First-principles data

Formula; Symmetry; Case; Functional; Remark; E_surf [J m⁻²]
Cs5RbIn2Bi2As2; C2/m; (51-2) surface; r2SCAN+rVV10; perhaps lowered by a distortion; 0.27
(102) Ca2BeH2F4 surface; I-42m, #121; -; r2SCAN+rVV10; -; 0.39